Simulation summary

r2SCAN+D3(BJ)-ATM run on K2CuNbSe4 (Fddd), (100) surface, 5.7 Å film finished: ionisation energy = 4.10 eV
GGA-PBEsol run on Ga5PAs2Sb2 (I-4m2), (100) surface, 4.1 Å film finished: ionisation energy = 4.83 eV
vdW-DF3-opt1 run on Pb₄CdS₅ (Immm), (010) face, 11.7 Å thick finished: ionisation energy = 4.56 eV
HSE run on MgNb2S4 (Pnnm), (100) surface, 11.5 Å film (remark: doubtful: the run may have ended in a false, metastable or unconverged electronic or spin state) finished: ionisation energy = 4.83 eV
GGA-PBEsol run on InGaSSe (Pmn2₁), (100) face, 5.8 Å thick finished: ionisation energy = 5.51 eV
GGA-PBEsol run on ScIn₄N₅ (Cm), (010) face, 3.5 Å thick finished: ionisation energy = 4.77 eV
HISS run on HfNbTi2O8 (Cmmm), (010) surface, 10.0 Å film finished: ionisation energy = 6.08 eV
r2SCAN+SOC run on Ba2SrSeO6 (Fm-3m), (110) surface, 5.9 Å film finished: ionisation energy = 4.30 eV
optPBE-vdW run on Be₂H₃BO₅ (P1), 2D sheet, 1 monolayer (remark: doubtful) finished: ionisation energy = 4.52 eV
vdW-DF3-opt2 run on cadmium(II) oxide (CdO) (I4/m), (101) face, 10.4 Å thick finished: ionisation energy = 5.84 eV
r2SCAN+D3(BJ) run on NbS2H (R3m), sheet, 3 layers (remark: doubtful) finished: ionisation energy = 6.38 eV
r2SCAN+D3(BJ)-ATM run on YAlN₂ (Pna2₁), (010) face, 3.5 Å thick finished: ionisation energy = 3.65 eV
GGA-PBEsol run on yttrium disulfide (YS₂) (C2/m), (010) face, 4.3 Å thick finished: ionisation energy = 5.46 eV
r²SCAN run on BeCu₂Br₄ (I4̄2m), (100) face, 5.6 Å thick finished: ionisation energy = 5.75 eV
rVV10 run on MoSSe (Pnnm), 2D sheet, 1 monolayer finished: ionisation energy = 5.71 eV
HSE run on Cu₂ZrSSeTe (C2/m), (001) face, 21.1 Å thick finished: ionisation energy = 4.62 eV